CaAl$_{2}$O$_{4}$ [P2$_{1}$/m], nitrogen atom occupying an oxygen lattice site / the study of a defect (r²SCAN, against HSE06's band edges) / defect formation energy at mid-gap under the most favorable growth conditions 1.77 eV
Nb$_{2}$PSe$_{2}$ [P6$_{3}$/mmc] / DFT-r2SCAN / enthalpy of formation -1.03 eV per atom
CaCu$_{6}$HgW$_{8}$O$_{32}$ [C2] / r²SCAN+U (remark: the magnetic order is undecided) / net magnetic moment μ 0.04 μB/atom
Nb4AlSb2 [I4/mcm], temperature: 1600 / PET-MAD corrected by r²SCAN, by classical dynamics at 300 K / α$_{L}$(300 K) from MD with a DFT-corrected MLIP 8.0 ×10⁻⁶ K⁻¹
Ta$_{36}$InSi$_{17}$C$_{18}$ [P$\bar{6}$m2] / DFT-r2SCAN / shear modulus 119 GPa / Young's modulus 306 GPa
CoZn$_{3}$ [P6$_{3}$/mmc] / r²SCAN+rVV10 / enthalpy of formation -0.01 eV per atom
TaFeAl [Imma] / DFT-r2SCAN / average formation energy E$_{f}$ for a vacancy set 2.79 eV
Y$_{4}$Ga$_{2}$SiSb [Cmcm] / DFT-r2SCAN / weighted surface energy of the Wulff shape 0.75 J/m2 / area fraction of the dominant facet family in the Wulff shape 54 % / equilibrium crystal shape (ECS) flatness 1.82 / elongation of the Wulff polyhedron 1.08 / degree of sphericity of the equilibrium crystal habit 0.81 / nanoparticle formation energy (size 5 nm) -0.750 eV per atom
R-Nb2O5 [C2/m] / DFT-HSE06 / calculated direct band gap 4.44 eV; vs expt.: Nb2O5 (orthorhombic, Pbam): band gap 3.5 eV
CsVO2Cl2 [Pnma] / r²SCAN+rVV10 / volume per atom 24.0 Å³/atom
(2$\bar{1}$0) Ba$_{9}$Sn$_{11}$O$_{30}$ surface [P1] / DFT-r2SCAN (remark: may be polar) / specific surface energy 1.14 J/m2
Ni$_{21}$InB$_{20}$ [Pm$\bar{3}$m] / DFT-r2SCAN / shear modulus 103 GPa / Young's modulus 268 GPa
(312) Ti$_{4}$Tc$_{4}$Si$_{7}$ surface [I4/mmm] / DFT-r2SCAN / specific surface energy 1.99 J/m2
LiGaSn$_{2}$O$_{6}$ [Pnn2] / r²SCAN+rVV10 / bulk modulus K 169 GPa
Co2BeAl [Fm-3m], (110) surface, no spin / DFT-PBEsol / specific surface energy 2.77 J/m2
HfTa$_{2}$B$_{2}$C$_{2}$ [P6$_{3}$/mmc] / DFT-r2SCAN / shear modulus 229 GPa / Young's modulus 549 GPa
LiCo3B2 [P6/mmm], (10-10) surface / DFT-r2SCAN / specific surface energy 2.14 J/m2
CsBaAu3 [Cmcm] / DFT-PBEsol / enthalpy of formation -0.47 eV per atom
CaMg$_{2}$Zn$_{12}$GeF$_{32}$ [C2] / DFT-HSE06 / calculated E$_{gap}$ 4.66 eV
(20$\bar{2}$1) Zr$_{2}$Mo$_{3}$C$_{5}$ surface [P$\bar{6}$m2] / DFT-r2SCAN / specific surface energy 2.77 J/m2
Mg2BeAsBr3 [P-3m1] / DFT-HSE06 / calculated direct band gap 2.76 eV
Zr8Ge8Sb2AsTe5 [Pmm2] / DFT-r2SCAN / shear modulus 45 GPa / Young's modulus 104 GPa
CdAlSiP3 [P21] / DFT-HSE06 / calculated direct band gap 2.46 eV / calculated E$_{g}$^SOC 2.37 eV
(010) IrSiS surface [P2$_{1}$/c] / r²SCAN+rVV10 / specific surface energy 1.84 J/m2